Simulation summary

RPBE//rev-vdW-DF2 gives the reaction RuCp2* → Ru(cyclo[CCHCHCHCH])(Cp)* + H* on Ru(10-15) precovered with 8.9 CO per nm² (1.69 nm² cell) (remark: it binds differently on the clean surface) a coverage-induced shift of the transition-state energy from its clean-surface value, both relative to the gas phase of 4.57 eV.
PBEsol on HSE06 geometries predicts that interstitial H (charge +1; 5.4 Å into the Si from the interface; nearest its centre are H at 0.0 Å, Si at 1.6 Å and Si at 1.6 Å) in a stack of Si4O5N2 on Si(001) (remark: atoms' shifts narrowly missed their lab check; one small model of the interface) has a mean initial-state Si 2p core-level shift (CLS) in binding energy due to the defect for 2 atoms at 1.6 Å from its centre of 0.89 eV, a defect-induced Si 2p BE shift in the initial-state approximation (one atom, 2.8 Å from the defect center) of 0.36 eV, a defect-induced Si 2p BE shift in the initial-state approximation (one atom, 3.0 Å from the defect center) of 0.35 eV, a mean initial-state Si 2p core-level shift (CLS) in binding energy due to the defect for 2 atoms at 3.1 Å from its centre of 0.37 eV, a defect-induced Si 2p BE shift in the initial-state approximation (one atom, 3.2 Å from the defect center) of 0.39 eV and a defect-induced Si 2p BE shift in the initial-state approximation (one atom, 3.3 Å from the defect center) of 0.38 eV.
harmonic transition-state theory on r²SCAN+rVV10//rev-vdW-DF2 gives H elimination from adsorbed Si$_{2}$H$_{6}$ to adsorbed SiH$_{3}$SiH$_{2}$ on Si-terminated PtSi(011) (lattice axes b < a < c) carrying 17.7 Pt/nm² (1.58 nm² cell) (remark: the same calculation in rev-vdW-DF2 missed its lab check on clean surfaces' barriers; a pose with a barely broken bond is lower; an adsorbed state may be short-lived; no saddle, as the path falls straight to the products; may be too fast, as any rise to the separated fragments isn't counted; a reactant or product has no intact minimum) a log10(k$_{rev}$/s⁻¹) at 300 °C, per site at unit coverages of 0.0.
DD-PBE0 on r²SCAN geometries gives interstitial Mo in amorphous MgSiO$_{3}$ (charge +2, Fermi level at mid-gap, mean over cells' lowest sites) (remark: not checked against measurements; a learned potential made the glass; the glass settled further in some cells) an E$_{sol}$ (ref. free Mo atom) of -3.40 eV.
HSE06 on r²SCAN+rVV10 geometries gives a Pca2_1 HfO$_{2}$ (100) slab in vacuum (6 cation layers) (polar axis c, with 2 NH3 taken up on each face per 25 Å² cell) (remark: not checked against measurements; the bare film is only metastable; it may have no barrier to the lower form; only metastable) a reaction energy per NH$_{3}$ taken up by the bare film (negative if exothermic) of -0.728 eV.
DFT-r2SCAN gives Sc on Ta's site in Ta (space group Im-3m) (remark: not checked against measurements) an E$_{sol}$(Sc) vs. bulk Sc of 0.90 eV.
binary-encounter-Bethe (BEB) theory on G0W0 levels//ωB97X-D3(BJ) predicts that gaseous MgCl(OSiMe3) (name: chloro(trimethylsiloxo)magnesium) (remark: not checked against measurements) has a total EI cross section (12 eV) of 0.483 Å², a total EI cross section (15 eV) of 2.97 Å², a total EI cross section (20 eV) of 8.07 Å², a total EI cross section (30 eV) of 14.8 Å², a total EI cross section (50 eV) of 19.9 Å² and a total EI cross section (70 eV) of 20.7 Å².
rev-vdW-DF2//r²SCAN+rVV10 gives the reaction BCl* → B* + Cl* (decomposition of an adsorbed fragment; the group's Cl moves to a surface Si atom that is two bonds from its site) bridging the two atoms of one dimer (Si and Si) on otherwise adsorbate-free Si$_{0.5}$Ge$_{0.5}$(001) 2×1 surface, epitaxially strained to Si (−2.0%) (2.36 nm² cell) (remark: r2SCAN+rVV10 missed its lab check on barriers; may be too high, as neighbouring dimers tilt alike at a saddle; one random arrangement of the alloy) a forward reaction barrier, E$_{a}$,fwd of 0.94 eV and an energy barrier of the reverse step of 0.55 eV.
RPBE//r²SCAN+rVV10 gives the etch step F2(g) → F (on a further H) + F (on a further N), with the surface's N-H parted, which frees HF (the first reaction of F2 near the Si-N back bond of (*N)3SiF) on amorphous Si$_{3}$N$_{4}$ surface bearing 4.3 fluorine atoms and 4.3 NH groups per square nanometer (near the site: one N that starts bonded to Si at 1.74, Si at 1.77 and Si at 1.79 Å, 1.16 nm² cell) (remark: not checked against measurements; one patch of a glass that a learned potential made; one site of one small amorphous model; the surface is metastable, as it has a lower form) an adsorption energy ΔE$_{ads}$ of the unreacted species (more negative = more strongly bound) of -0.01 eV.
r²SCAN ΔSCF predicts that a Zn atom (neighbours O at 1.97, 2.00 and 2.03 Å; H at 1.62 Å; nearest metal Zn at 2.70 Å; 1.62 Å from the defect) at an O vacancy holding one H (charge -1; as H on metal; the missing O was bonded to 2 In and 2 Zn; nearest metals Zn at 2.1 Å, Zn at 2.2 Å, In at 2.5 Å, In at 2.5 Å and In at 3.2 Å) in amorphous In-Zn mixed oxide with a molar In-to-Zn ratio of 2:1 (remark: not checked against measurements; a learned potential made the glass; the structure isn't a minimum in HSE06; it may ionize in a larger cell; metals trap two of the electrons, and in HSE06 such forms are almost never as stable as charge +1; includes a lasting rearrangement of the glass; without the cell's charged background, about 0.2 eV higher per unit of positive charge) has a core-electron binding energy shift ΔCEBE of Zn 2p from the Zn mean in the defect-free film of 0.40 eV.
RPBE//r²SCAN+rVV10 predicts that the reaction SnH4(g) → SnH3* + H* (dissociative adsorption) at the two atoms of one dimer (bare Si and bare Si) on clean Si(001)-(2×1) surface (2.36 nm² cell) (remark: r2SCAN+rVV10 missed its lab check on barriers; a barrierless path may exist) has an E$_{a}$ (relative to the adsorbed state) of -0.10 eV and an overall barrier height, largest energy difference between any state and a later, higher one of 0.00 eV.
HSE06-D3(BJ)//r²SCAN+rVV10 with a ωB97M-V cluster correction predicts that the reaction O-H* + Al(iBu)3 → O-Al(iBu)2* + isobutane (first ligand exchange) on α-cristobalite SiO$_{2}$(101) surface with 4.9 single silanol groups/nm² (1.63 nm² cell) (remark: r2SCAN+rVV10 missed its lab check on barriers) has a forward barrier from the adsorbed state of 0.63 eV, a saddle-point energy relative to the reactant asymptote of -0.87 eV, a reverse activation energy relative to the adsorbed products of 2.15 eV and an effective barrier with desorption included (largest climb from any state to a later one along the reaction path) of 0.63 eV.
BEEF-vdW on rev-vdW-DF2 geometries predicts that an ordered monolayer of the carboxylic acid C5H10O2 (R-COOH → RCOO* + H*, R = butyl, H* on a surface anion) on bare rutile TiO$_{2}$(110) (remark: not checked against measurements; sensitive to the slab's thickness; a small difference, which magnifies errors; at one density or more, protons moved, so the layer isn't quite the equation's product) has an incremental reaction energy per added molecule (2.61 → 3.49 nm⁻², negative if exothermic) of -1.0 eV.
TASK on r²SCAN geometries gives In2O3 (Ia-3) with Se on 2.08% of the O sites (9.5×10²⁰ cm⁻³) (periodic array of neutral dopants, at the undoped r2SCAN lattice, no spin-orbit coupling) (remark: not checked against measurements) a doping shift ΔE$_{v}$ of the lowest-energy component of the split VB edge of -0.066 eV, a spectral weight carried by the lowest component of the split valence band maximum of 25 %, a doping-induced shift of the second-lowest VBM-derived level of 0.008 eV and a spectral weight of the second-lowest sublevel of the split valence band edge of 60 %.
DFT-HSE06 gives a Hf atom (bonded to 6 O at 1.93 to 2.32 Å; 5.0 Å into the amorphous HfO2 from the SiO2/HfO2 interface nearest the channel's upper face) in a stack of HfO$_{2}$ on Si(001) with a nitrided SiO$_{2}$ interfacial layer (remark: one small model of the interface) a ground-state IAO charge of Hf of 1.55 e.
DFT-r2SCAN gives a Ga atom (bonded to 4 O; 2.80 Å from the defect) at interstitial H (charge -1; as a hydroxyl; nearest metals Ga at 2.5 Å, Ga at 2.6 Å, In at 2.8 Å, Ga at 2.8 Å and Ga at 3.6 Å) in non-crystalline In–Ga–Zn oxide with [In]:[Ga]:[Zn] = 1:4:1 (remark: such values missed their lab check; a learned potential made the glass; metals trap two of the electrons, and in HSE06 such forms are almost never as stable as charge +1) a ⁷¹Ga quadrupolar coupling constant C_Q of 14.0 MHz and an asymmetry parameter η of the electric field gradient tensor of 0.19.
harmonic transition-state theory on optB88-vdW//rev-vdW-DF2 predicts that the decomposition of surface-bound HCHO to surface-bound HCO and H on Mo(110) with 10.7 coadsorbed O atoms per nm² (1.12 nm² cell) (remark: the same calculation in rev-vdW-DF2 missed its lab check on clean surfaces' barriers; the layer has a lower arrangement that the search missed; any barrier to entering the layer is left out) has a log10 of the reactive sticking probability at 300 °C, assuming no blocking by the layer of 0.0.
transition-state theory on RPBE predicts that a single In adatom on Ni(100) (remark: the same calculation in r2SCAN+rVV10 missed its lab check on barriers) has a hopping rate per path in the easiest direction at 25 °C of 4.6e+08 s⁻¹, a hopping rate per path in the easiest direction at 100 °C of 2.4e+09 s⁻¹, a hopping rate per path in the easiest direction at 250 °C of 1.6e+10 s⁻¹ and a hopping rate per path in the easiest direction at 400 °C of 4.7e+10 s⁻¹.
LAK on r²SCAN geometries gives an O atom (bonded to 4 Zn at 1.93 to 1.99 Å) in amorphous In-Zn oxide (In:Zn = 1:5) (defect-free, quenched sample 6) (remark: such values missed their lab check; a learned potential made the glass) an oxygen-17 quadrupolar coupling C_Q of 3.32 MHz.
rev-vdW-DF2 predicts that Ni(iPr-amd)2 adsorbed on Al/Ni-terminated NiAl(110) precovered with 12.2 Al per nm² (1.64 nm² cell, iPr-amd: N,N'-diisopropylacetamidinate) (remark: this method missed its lab check on clean surfaces; the surface itself rearranges; it binds differently on the clean surface) has a coverage-induced change in adsorption energy from the clean surface (positive if weaker) of -1.41 eV.
DFT-r2SCAN gives N-on-O substitutional defect near the amorphous HfO$_{2}$/amorphous InGaZn$_{4}$O$_{7}$ heterointerface (0.7 Å into the amorphous HfO2 from interface 2, at a site bonded to 3 Hf) (remark: one site in one model; one charge is only metastable; includes a wider rearrangement of the stack; not converged with the cell's size; its depth differs with its charge; the same calculation in HSE06 missed its lab check) a defect level (+3/+2) above E$_{V}$ of a-InGaZn$_{4}$O$_{7}$ of 1.38 eV.
r²SCAN+rVV10//rev-vdW-DF2 predicts that the dissociation of adsorbed SiH$_{3}$CH$_{3}$ into adsorbed SiH$_{2}$CH$_{3}$ and H on the Si-terminated (111) surface of C54-phase TiSi$_{2}$ with 8.8 preadsorbed Si atoms per nm² (1.36 nm² cell) (remark: the same calculation in rev-vdW-DF2 missed its lab check on clean surfaces' barriers; it binds differently on the clean surface; the clean surface's value is doubtful) has a coverage-induced shift of the transition-state energy from its clean-surface value, both relative to the gas phase of 0.99 eV.
DFT-r2SCAN predicts that zinc blende Zn0.67Mg0.33O with Ca on 16.7% of the cation sites (stress-free, one quasi-random Zn24Mg16Ca8O48 cell) (remark: not checked against measurements) has a cell parameter a of 4.654 angstrom.
HSE06 on r²SCAN geometries gives interstitial Ag in amorphous LaAlO$_{3}$ (charge +1, Fermi level at mid-gap, mean over cells' lowest sites) (remark: not checked against measurements; a learned potential made the glass) an E$_{sol}$ (ref. free Ag atom) of -1.17 eV.